DFT results

## Ge1 Si2 Ti2 V1(010) surface in No. 65, 8.6 Å thick
r2SCAN results
surface energy: 1.1 J/m2